ScCr2AlO6 in #146 by r2SCAN+rVV10 => V/N 9.8 Å3/atom